First-principles data

Selenium on the ruthenium sublattice at the γ_us configuration for (0001) slip by 1/3[1-100] in Ru (P6_3/mmc, hexagonal) was studied in r2SCAN (remark: not checked against measurements; the reference site may not be converged), where its segregation energy at the site closest to the fault plane (negative = bound) equals -0.875 eV and its Δγ per 1% of sites (dilute random solution estimate) equals -42.7 mJ/m².
Within RPBE at r2SCAN's lattice, a substitutional carbon impurity at the oxygen site (C_O) in monoclinic ZrO2 (P2_1/c, monoclinic) (charge -2, at a 4-fold site of O, C1 symmetry, local vibrational mode: the only one) (remark: its lab check passed, but had no case like this; may lie within the host's longitudinal optical band) is found to have a harmonic vibrational frequency of 820 cm-1.
Within HSE06 (relaxed in HSE06), V_O in a-In-Ga-Zn-O (In:Ga:Zn = 3:2:1) (mean across sites) (remark: a learned potential made the glass; probably too shallow; leaves out levels buried in the valence band, so may be too shallow; some of its traps are shallow in r2SCAN, and may ionise in a larger cell) is found to have an occupied defect Kohn–Sham eigenvalue relative to the CBM, charge 0 of -1.22 eV.
Within HSE06, normal O site near the interface of an amorphous Al2O3 film on amorphous In3GaZn2O8 (2.0 Å into the amorphous Al2O3 from interface 1, total charge +1, reaction: O-H → H on another O, sought towards the channel's middle) (remark: one path at one site in one model; not checked against measurements) is found to have an activation energy of the forward reaction of 1.83 eV, a reverse activation energy of 1.06 eV and a reaction energy of 0.78 eV.
Within HSE06, Sn on Ga's site with added H near the interface of amorphous Al2O3 on amorphous InGaZnO4 (0.6 Å into the amorphous InGaZnO4 from interface 1) (remark: one site in one model; a metastable level; includes a wider rearrangement of the stack; this method missed its lab check) is found to have a (+1/0) charge transition level above the VBM of amorphous InGaZnO4 of 1.59 eV.
the reaction Ni(CH2CHCH2)(Cp)* → Ni(cyclo[CCHCHCHCH])(CH2CHCH2)* + H* on Al/Ni-terminated NiAl(110) precovered with 12.8 Al per nm² (simulation cell of 0.94 nm² in the surface plane) was studied in harmonic transition-state theory on rev-vdW-DF2 (remark: this method missed its lab check on clean surfaces' barriers; the surface itself rearranges; an adsorbed state may be short-lived), where its log10 of the reverse rate constant in s⁻¹ at 300 °C, per site at unit coverages equals -6.7.
Within RPBE//r2SCAN+rVV10, the removal of one surface atom as CH2(g) on H-covered diamond(100) at 19.8 H atoms/nm², starting from the clean (2×1) symmetric-dimer surface (lateral cell area of 1.01 nm²) (remark: not checked against measurements; a rebuilt layer, which a real surface needn't reach; an upper bound; r2SCAN+rVV10's magnetism here may be an artefact) is found to have a removal energy at the easiest site found, with any ligands taken from the surface of 5.06 eV.
Within r2SCAN on HSE06 geometries, B on Si's site next to interstitial H in 4H-SiC (P63mc) (4H polytype, charge -1, spin 1/2, on the hexagonal site of Si, about C3v symmetry, nucleus: C with 4 Si at 1.88 to 1.91 Å, 4.33 Å from the atom with the most spin, mean of 3 alike) is found to have a net unpaired spin inside the atomic Voronoi polyhedron of 0.017 electrons.
Within CCSD(T)//PBE0-D3(BJ), the gas-phase reaction CoCl(CO)4 → CoCl(CO)3 + CO (remark: a ground state's spin is unsure; a large T1 diagnostic) is found to have a DH_298 (bond dissociation enthalpy) of 53.0 kJ mol⁻¹.
Within B3LYP-D4/C-PCM, breaking of the Si–O bond in the SiO2 model compound SiF3-OSi(OH)3 by HF combined with H3PO4 under aqueous conditions (3 more waters included explicitly, 1 mol dm⁻³ etchant with its components already associated, proceeds associatively) (remark: this method missed its lab check) is found to have a Gibbs free energy at 25 °C of the upper point relative to the lower point (points taken from the ωB97M-V barrier) of 9.4 kJ mol⁻¹.
An O atom (bonded to 2 In and 2 Zn at 1.94 to 2.29 Å) in amorphous In-Ga-Zn oxide (In:Ga:Zn = 1:1:2) (defect-free, quenched sample 2) was studied in r2SCAN with semicore states (remark: such values missed their lab check; a learned potential made the glass), where its C_Q(¹⁷O) equals 1.93 MHz.
Within r2SCAN+rVV10//rev-vdW-DF2, the splitting of CH3NCH* into CH3N* and CH* on the Al3Ti(110) surface with aluminum as the outermost layer (remark: the same calculation in rev-vdW-DF2 missed its lab check) is found to have a forward activation barrier from the adsorbed reactant of 0.53 eV.
Within PBE0-D3(BJ)//ωB97X-D3(BJ), gaseous GeCl⁻ (triplet, anion of: chlorogermylidyne radical) (remark: the singlet is spin-contaminated, so the true gap is probably about twice this) is found to have a singlet–triplet splitting ΔE_ST (singlet minus triplet, no ZPE) of 0.24 eV.
the stack of fcc copper (111) topped by Re2Al (103) in its C11b phase (sequence from the lowest layer up, 18:5 near-coincidence of surface cells, strains within 1.5%, 3° rotation between one crystal's close-packed rows and the next's) was studied in r2SCAN (remark: an idealized interface), where its interlayer distance, lower Cu to upper Re2Al equals 2.20 Å, its interfacial Cu-Al bond length (shortest), lower Cu and upper Re2Al equals 2.48 Å and its interfacial Cu-Re bond length (shortest), lower Cu and upper Re2Al equals 2.58 Å.
the sublimation 1/2 Cu2(C9H18N2)2(OtBu)2(s) → CuC13H27N2O(g) (C9H18N2 has SMILES CC(C)N1[C-]=[N+](C(C)C)CC1) (molecular crystal, sp. gr. P21/c, Z(primitive) = 2) was studied in r2SCAN+rVV10//rev-vdW-DF2 (remark: the same calculation in rev-vdW-DF2 missed its lab check on differences between like compounds), where its vibrationless sublimation energy Δ_subE at 0 K equals 153.7 kJ mol⁻¹ and its enthalpy of sublimation at 298 K, estimated as the static sublimation energy minus 2RT equals 148.8 kJ mol⁻¹.
cleavage of the Si–C bond in Si(OH)2F-CH3, a molecular model of low-k organosilicate glass, by aqueous HF (3 additional explicit water molecules, 1 M etchant, associative mechanism) was studied in DLPNO-CCSD(T)/CBS//B3LYP-D4 plus ωB97M-V/SMD solvation (remark: this method missed its lab check; the change with temperature is unreliable), where its log10 of the per-bond transition state theory rate in s⁻¹ at 80 °C in 1 M etchant equals -12.2.
One Xe atom in SiO2 in a low-density amorphous state was studied in transition-state theory on rev-vdW-DF2 on r2SCAN+rVV10 geometries (remark: not checked against measurements; the glass is a bond-switching model; uncertain by an order of magnitude or more; a real film may be far more permeable; in some cells the top is approximate, as no saddle converged), where its log10 P (P in mol m⁻¹ s⁻¹ Pa⁻¹, dilute gas, 200 °C, median of 5 cells) equals -19.7, its log10 P (P in mol m⁻¹ s⁻¹ Pa⁻¹, dilute gas, 400 °C, median of 5 cells) equals -18.0 and its log10 P (P in mol m⁻¹ s⁻¹ Pa⁻¹, dilute gas, 900 °C, median of 5 cells) equals -16.3.
Within r2SCAN+rVV10//rev-vdW-DF2, the reaction SiH2I2* → SiHI2* + H* on Mo(110) (remark: the same calculation in rev-vdW-DF2 missed its lab check; it probably has a faster way to split; only an estimate, as no saddle converged; a reactant or product has no intact minimum) is found to have a TS energy vs. gas-phase reactant of -0.90 eV.
The reaction O-H* + MoO2Cl2 → O-MoO2Cl* + HCl at a full inhibitor layer of acetic acid (bound by AcOH + OH* → C2H3O2* + H2O; 4.1 per nm²), less one molecule per cell, on a-TiO2 slab with 4.1 surface OH per nm² (in-plane cell area 1.46 nm², pressure of the gas 10 Pa) was studied in transition-state theory on r2SCAN+rVV10 (remark: not checked against measurements; one patch of a glass that a learned potential made; with estimated vibrations), where its log10 of the site-normalised net rate (s⁻¹) at 250 °C, parallel reactions not considered equals 1.8, its log10 of the site-normalised net rate (s⁻¹) at 400 °C, parallel reactions not considered equals 1.3 and its log10 of the site-normalised net rate (s⁻¹) at 550 °C, parallel reactions not considered equals 0.9.
acetic acid adsorbed on bare rutile SnO2(110) (molecular adsorbate, areal density 0.78 nm⁻²) was studied in ωB97M-V//r2SCAN+rVV10 (remark: depends on the slab's thickness; at best metastable, as a reacted form is lower in r2SCAN+rVV10), where its adsorbate binding energy E_b (more negative = stronger binding) equals -1.63 eV.
Within PBEsol, the 8-formula-unit anatase TiO2 supercell with 3 Ce substituted for Ti (single quasi-random supercell, zero stress) (remark: the same calculation in r2SCAN+rVV10 missed its lab check; the anatase cell is probably only metastable; the anatase cell is partly reconstructed; functionals give different forms of the anatase cell; these methods wrongly put other TiO2 phases below rutile) is found to have a total energy referenced to the rutile polymorph of -21.8 meV per formula unit.
the reaction IrCp(CO)2* + H* → Ir(CO)2* + CpH* on Al/Ir-terminated IrAl(110) was studied in RPBE//rev-vdW-DF2 (remark: a much lower path may exist; DFT didn't follow the whole path), where its activation barrier with respect to the separately adsorbed reactants equals 1.87 eV.
Within harmonic transition-state theory on r2SCAN+rVV10//rev-vdW-DF2, the reaction hfac* → CF2C(O)CHC(CF3)O* + F* on Al-terminated θ-CuAl2(001) (hfac: hexafluoroacetylacetonate) (remark: the same calculation in rev-vdW-DF2 missed its lab check on barriers) is found to have a log10 of the reverse rate constant in s⁻¹ at 300 °C, per site at unit coverages of -5.6.
the aqueous cleavage of the Si-O bond of Si(OPO(OH)2)(OSiH3)2-OSiH3 (a cluster model of SiO2) by water (helped by H3PO4) (3 additional explicit water molecules, 1 M etchant, associative mechanism) was studied in PBE0-D3(BJ)/SMD//B3LYP-D4 (remark: this method missed its lab check), where its Gibbs free energy barrier at 25 °C (largest rise from the reactants or any preceding minimum) equals 55.2 kJ mol⁻¹ and its log10 of the per-bond transition state theory rate in s⁻¹ at 25 °C in 1 M etchant equals 3.1.
Within ωB97M-V//r2SCAN+rVV10 with a CCSD(T) cluster correction, the reaction GeH2(g) + H* → GeH3* (insertion in a surface bond) at a surface Ge atom next to Ge on (2×1) phase of H-covered Si(001) (2.36 nm² slab cell) (remark: not checked against measurements) is found to have an adsorption energy before reaction (negative if bound) of -0.90 eV and an E_rxn (product vs. separated reactants) of -2.23 eV.
The reaction O-H* + MoO2Cl2 → O-MoO2Cl* + HCl at a full inhibitor layer of acetic acid (bound by AcOH + OH* → C2H3O2* + H2O; 5.7 per nm²), less one molecule per cell, on wurtzite CoO(0001) with 5.7 bridging OH per nm² (a model of native cobalt oxide) (in-plane cell area 1.40 nm², pressure of the gas 10 Pa) was studied in transition-state theory on r2SCAN+rVV10 (remark: not checked against measurements; a higher saddle may lie on the way; with estimated vibrations), where its log10 of the site-normalised net rate (s⁻¹) at 250 °C, parallel reactions not considered equals 4.2, its log10 of the site-normalised net rate (s⁻¹) at 400 °C, parallel reactions not considered equals 4.2 and its log10 of the site-normalised net rate (s⁻¹) at 550 °C, parallel reactions not considered equals 4.1.
An O atom (bonded to H and C, and to Ir of the surface) of intact adsorbed iPrOH on bare Ir(111) (coverage 0.98 per nm²) was studied in PBEsol ΔSCF on r2SCAN+rVV10 geometries (remark: not checked against measurements), where its core-level O 1s binding-energy shift (relative to O bonded to H and C in gaseous iPrOH, after adding the adsorbate-free surface's work function) equals -0.37 eV.
the elementary step Al(CH3CH(CH2)CH3)2(Me-amd)* → Al(CH3CH(CH2)CH3)2* + Me-amd* on the mixed Al/Rh termination of RhAl(110) (Me-amd: N,N'-dimethylacetamidinate) was studied in harmonic transition-state theory on RPBE//rev-vdW-DF2 (remark: the reactant is unbound in this method, so this means little), where its base-10 logarithm of the forward reaction rate constant in s⁻¹ at 200 °C equals 13.0, its base-10 logarithm of the forward reaction rate constant in s⁻¹ at 300 °C equals 13.1 and its base-10 logarithm of the forward reaction rate constant in s⁻¹ at 400 °C equals 13.1.
an adlayer of MeCp on Hf/N-terminated HfN(100) (simulation cell of 1.03 nm² in the surface plane) was studied in rev-vdW-DF2 (remark: a forced packing, past saturation; the program warned about an electronic state), where its Φ at 4.9 adsorbates per nm² equals 3.97 eV and its mean Bader partial charge summed over each adsorbate, at 4.9 adsorbates per square nanometer equals -0.59 e.
cyclo[CH2CH2CH2CH2CH2] adsorbed on Co(0001) was studied in rev-vdW-DF2, where its max. C-C bond length (adsorbate) equals 1.55 Å.
Within r2SCAN on r2SCAN+rVV10 geometries, one NH3 molecule in glassy Si4O5N2 (passing through a ring of 7 Si, 3 N and 4 O at one periodic cell's bottleneck, centred 2.03 Å from the nearest atom of the undisturbed structure, closest contact 1.94 Å between H of the gas and O of the glass) (remark: not checked against measurements; a learned potential made the glass; a lower path may be missing) is found to have a bottleneck energy of the easiest permeation path through the glass, relative to the permeant in vacuum of 1.77 eV and an overall diffusion barrier along the optimal minimum-energy path (MEP) through the glass, referenced to the lowest-energy site of 2.36 eV.
Within r2SCAN, an In atom (bonded to 6 O; to 5 O without the defect; 2.70 Å from the defect) at interstitial H (charge -1; as a hydroxyl; nearest metals In at 2.7 Å, In at 2.8 Å, In at 2.9 Å, In at 3.0 Å and Zn at 3.1 Å) in amorphous multicomponent oxide with In, Ga and Zn cations in a mole ratio of 3:1:1 (remark: such values missed their lab check, which had only other elements; a learned potential made the glass; metals trap two of the electrons, and in HSE06 such forms are almost never as stable as charge +1; includes a lasting rearrangement of the glass) is found to have a QCC C_Q for In-115 of 199 MHz and a quadrupolar asymmetry of 0.31.